Task: estimate the rev-vdW-DF2 result for the band of the Si-O stretch of OH bonded to Si (mixed with the bend of OH bonded to Si; motion of the slab's own bonds; the lower in wavenumber of 2 such; 3 modes per cell) at the reacting site after the step O-MoOCl3* + H → O-MoOCl2* + HCl (earlier: MoOCl4 binds at O-H and loses Cl as HCl) on α-cristobalite SiO2(101) with a single-silanol density of 4.9 nm⁻² (1.6 nm² supercell) (remark: the product may have lower forms).
Answer: mean length of the stretching bonds 1.642 Å

Task: estimate the GGA-PBEsol result for the band of the Mo-O stretch of O bonded to Mo and Ti (mixed with the Ti-O stretch of O bonded to Mo and Ti; the lower in wavenumber of 2 such; one mode per cell) at the reacting site after the step MoO2Cl2 → MoO2Cl* + Cl* on clean TiN(100) slab (1.2 nm² supercell) (remark: the product may have lower forms).
Answer: mean length of the stretching bonds 1.834 Å

Task: estimate the GGA-PBEsol result for the band of the symmetric N-C stretch of CH3 bonded to N (one mode per cell) at the reacting site after the step SiMe3(NMe2) → SiMe3* + NMe2* on bare (010)-oriented β-Ga2O3 surface (1.4 nm² supercell) (remark: the product may have lower forms).
Answer: mean length of the stretching bonds 1.483 Å

Q: What does rev-vdW-DF2 give for the band of the C-C stretch of CH3 bonded to C (mixed with the C-C stretch of CH2 bonded to C and Si; one mode per cell) at the reacting site after the step O-H* + Si(nPr)Cl3 → O-Si(nPr)Cl2* + HCl on hydroxylated m-HfO2(-111) (2.3 terminal OH and 2.3 μ-OH per nm²) (1.3 nm² supercell) (remark: the product may have lower forms)?
A: The mean length of the stretching bonds is 1.530 Å.

Q: What does rev-vdW-DF2 give for the band of the antisymmetric La-O stretch of OH bonded to three La (mixed with the bend of OH bonded to three La; 2 modes per cell) at the reacting site after the step O-H* + MoO2Cl2 → O-MoO2Cl* + HCl on hydroxylated (0001) surface of hexagonal La2O3 with 10.0 OH groups per square nanometer (1.2 nm² supercell) (remark: one of several forms of this termination; the product may have lower forms)?
A: The mean length of the stretching bonds is 2.471 Å.

Q: What does rev-vdW-DF2 give for the band of the symmetric C-H stretch of CH3 bonded to Si (the higher in wavenumber of 2 such; 2 modes per cell) at the reacting site after the step SiMe3(NMe2) → SiMe3* + NMe2* on clean GaN(10-10) slab (1.0 nm² supercell) (remark: the product may have lower forms)?
A: The mean length of the stretching bonds is 1.103 Å.

Q: What does r2SCAN+rVV10 give for the band of the antisymmetric Si-H stretch of SiH3 bonded to Si (2 modes per cell) at the reacting site after the step SiH3Cl(g) → SiH3* + Cl* (at the two atoms of one dimer (bare Si and bare Si)) on (001) face of silicon (2×1 structure, rest of the surface covered with H) (2.4 nm² supercell) (remark: the product may have lower forms)?
A: The mean length of the stretching bonds is 1.485 Å and the Cartesian force constant between the bond's two atoms (along the bond) is 16.7 eV/Å².

Q: What does r2SCAN+rVV10 give for the band of the antisymmetric N-H stretch of weakly hydrogen-bonded NH2 bonded to Si (mixed with the symmetric N-H stretch of hydrogen-bonded NH2 bonded to Si; one mode per cell) at the reacting site before the step N-H* + HfCl4 → N-HfCl3* + HCl on amorphous Si3N4 with 4.3 NH2/nm² and 4.3 NH/nm² (1.2 nm² supercell) (remark: one small patch, and a learned potential made the glass)?
A: The mean length of the stretching bonds is 1.016 Å, the Cartesian force constant between the bond's two atoms (along the bond) is 39.9 eV/Å², the share of the named motion in the band is 50 % and the hydrogen-bond length from H to N is 2.34 Å.

Q: What does rev-vdW-DF2 give for the band of the O-H stretch of hydrogen-bonded OH bonded to Al and Hf (one mode per cell) at the reacting site after the step O-H* + HfCl4 → O-HfCl3* + HCl on AlN(10-10) with OH and H coadsorbed one per site on all first-layer Al and N atoms respectively (0.9 nm² supercell) (remark: the product may have lower forms)?
A: The mean length of the stretching bonds is 0.993 Å.

Task: estimate the rev-vdW-DF2 result for the band of the O-H stretch of OH bonded to Ga (the lower in wavenumber of 2 such; one mode per cell) at the reacting site after the step O-GaMe2* + H2O → O-GaMe(OH)* + CH4 (earlier: GaMe3 binds at O-H and loses Me as CH4) on amorphous InGaZnO4 with 6.9 OH per nm² (1.2 nm² cell) (remark: one small patch, and a learned potential made the glass; the product may have lower forms).
Answer: mean length of the stretching bonds 0.978 Å

Q: What does r2SCAN+rVV10 give for the band of the antisymmetric Ru-O stretch of O bonded to three Cu and Ru (mixed with the symmetric Cu-O stretch of O bonded to three Cu; antisymmetric Cu-O stretch of O bonded to three Cu and Ru; one mode per cell) at the reacting site after the step RuO4 → RuO3* + O* on clean Cu(111) surface (0.9 nm² supercell) (remark: the product may have lower forms)?
A: The mean length of the stretching bonds is 1.897 Å, the Cartesian force constant between the bond's two atoms (along the bond) is 12.7 eV/Å² and the share of the named motion in the band is 40 %.

Task: estimate the r2SCAN+rVV10 result for the band of the Hf-Cl stretch of Cl bonded to Hf (mixed with the motion of the slab's own bonds; 2 modes per cell) at the reacting site before the step HfCl3* → HfCl2* + Cl* (earlier: HfCl4 dissociates at its bond to Cl) on bare α-Al2O3(0001) (1.4 nm² cell) (remark: other bonds also changed, which the equation doesn't show).
Answer: mean length of the stretching bonds 2.319 Å and Cartesian force constant between the bond's two atoms (along the bond) 14.4 eV/Å²